## cubic As1 Ga1 Mo6 (Pm3̄), -2% (001) biaxial strain
DFT (PBE) results
remark: doubtful
density of states within about 0.2 eV of the Fermi level: 0.450 states/eV per atom

## tetragonal Nb1 O6 Sr2 Ti1 (P4/mmm)
r2SCAN meta-GGA results
density of states within about 0.2 eV of the Fermi level: 0.192 states/eV per atom